The complex formed by Ti substituting for Si and F at an interstitial site in 4H-silicon carbide (4H polytype, charge state +1, quasi-C3v point group) was studied in r2SCAN, where its F-C bond distance at the defect site equals 1.435 Å and its net μ_spin equals 0 μB.